HSE06 ΔSCF on r²SCAN+rVV10 geometries predicts that a surface As atom (bonded to 3 Ga, and to Ga of the adsorbate; 0.2 Å below the adsorbate-free surface's top heavy atom) beside intact adsorbed GaEt3 on clean GaAs(110) slab (at a coverage of 0.74/nm²) (remark: its lab check passed, but had no case like this; at best metastable, as a reacted form is lower) has a ΔBE(As 3d5/2) vs. the substrate peak of 0.02 eV.
PBEsol predicts that the band of the torsion of OH bonded to Si (mixed with the bend of OH bonded to Si; one mode per cell) at the reacting site after the step O-HfI3* + NH3 → O-HfI2(NH2)* + HI (earlier: HfI4 binds at O-H and loses I as HI) on OH-terminated α-cristobalite SiO2(101) with 4.9 single Si-OH groups per nm² (lateral cell size 1.6 nm²) (remark: not checked against measurements; another conformer than in r2SCAN+rVV10; the product may have lower forms; rough, from few k-points) has an absolute IR intensity A per cell (E ∥ surface, both directions summed) of 140 km/mol.
ωB97M-V//ωB97X-D3(BJ) gives the gas-phase dissociation In(NH2)(NHtBu)2⁻ → In(NHtBu)2⁻ + NH2 (remark: not checked against measurements) a dissociation energy D_0 of 1.73 eV.
PBE0-D4//rev-vdW-DF2 predicts that gaseous Mg2(thd)2(dmamp)2 in the saturated vapor over solid Mg2(thd)2(dmamp)2 (1 formula unit per primitive cell of the P-1 molecular crystal) (remark: the same calculation in rev-vdW-DF2 missed its lab check on differences between like compounds; melting and decomposition are ignored; this method overstates metal-organics' vapor pressures, on average over tenfold; a very soft mode may overstate the entropy and pressure) has a vapour-phase mole fraction at the temperature where the vapour pressure reaches 1 Torr of 1.
r²SCAN+rVV10 predicts that a freestanding (100)-oriented ZrO2 thin film 6 cation layers thick, cut from the ferroelectric orthorhombic Pca2_1 phase (polar c axis, 1×2 surface cell (51 Å²), unpassivated, 1 Ca_Zr + 1 V_O per cell, Ca in the subsurface (second) cation layer) (remark: not checked against measurements) has an effective coordination number averaged over Ca sites of 5.7, an average nearest-neighbor bond length of Ca of 2.310 Å, an average Bader charge of Ca of 1.58 e, a separation of the closest Ca–V_O pair of 2.05 Å and a mean Δ(bond vector) far from dopants of 0.03 Å.
CCSD(T)//ωB97X-D3(BJ) gives gas-phase electron-impact dissociative ionization of Co(allyl)(CO)2 to Co(CO)2⁺ + allyl + 2 e⁻ (remark: not checked against measurements; a large triples correction) a thermodynamic threshold energy at 0 K of 10.23 eV.
r²SCAN+rVV10 gives an antiparallel bilayer of CdI2-type ZnBr2 on ZrSe2 in AbC CbA stacking (atomic planes listed from the bottom, A/B/C for anions, layers strained to share one in-plane unit cell) (remark: not checked against measurements) a total energy relative to the AbC AcB stacking of 65.85 meV per unit cell, a vertical distance between the nearest atomic planes of adjacent layers of 3.798 Å and a potential step (top vacuum minus bottom vacuum) of 99.9 mV.
PBE0-D3(BJ)//ωB97X-D3(BJ) gives HfH3(CH3O) + H2 → HfH4 + CH3OH (gas-phase protonolysis) (remark: the same calculation in ωB97M-V missed its lab check on transition metals' reaction enthalpies) a reaction enthalpy ΔHr (298 K) of 211.1 kJ mol⁻¹.
ωB97M-V/SMD//B3LYP-D4 gives the aqueous cleavage of the Si-Si bond of Si(OH)3-Si(OH)3 (a cluster model of silicon) by OH⁻ (3 further explicit waters, etchant at 1 mol/L, associative path) (remark: this method missed its lab check) an electronic energy change from the isolated reactants to the product complex of -252.1 kJ mol⁻¹.
LAK on r²SCAN geometries predicts that a Zn atom (bonded to 4 O; to 5 O without the defect; 2.25 Å from the defect) at an O vacancy holding two H (charge +2; as one H on metal and a hydroxyl; the missing O was bonded to 2 In and 2 Zn; nearest metals In at 1.9 Å, Zn at 2.1 Å, Zn at 2.2 Å, In at 2.6 Å and Zn at 3.7 Å) in amorphous In-Ga-Zn oxide (In:Ga:Zn = 5:1:3) (remark: such values missed their lab check; a learned potential made the glass) has a ⁶⁷Zn C_Q of 12.5 MHz.
harmonic transition-state theory on r²SCAN+rVV10//rev-vdW-DF2 predicts that the dissociation of adsorbed SiH3Cl into adsorbed SiH3 and Cl on the F-covered, Si-terminated NbSi2(10-12) surface (16.3 F nm⁻²) (simulation cell of 1.53 nm² in the surface plane) (remark: the same calculation in rev-vdW-DF2 missed its lab check on clean surfaces' barriers; the surface itself rearranges; an adsorbed state may be short-lived; it may split as it lands; the layer has a lower arrangement that the search missed; the barrier may be too high, as the path starts above the reactants' lowest state; the saddle has no imaginary mode on a rigid slab; the layer rearranges into a higher form than its reference, and a lower one may exist; may include a further rebuilding of the surface) has a 200 °C forward rate constant, log10(k/s⁻¹) of -26.8, a 300 °C forward rate constant, log10(k/s⁻¹) of -20.4 and a 400 °C forward rate constant, log10(k/s⁻¹) of -15.9.
LAK on r²SCAN geometries predicts that an O atom (bonded to 2 In and 1 Ga; 3.71 Å from the defect) at interstitial H (charge +1; as a hydroxyl; nearest metals In at 2.6 Å, Ga at 2.6 Å, In at 2.7 Å, In at 2.8 Å and In at 3.5 Å) in amorphous In-Ga-O with In:Ga = 2:1 (remark: such values missed their lab check; a learned potential made the glass) has a ¹⁷O C_Q of 5.37 MHz.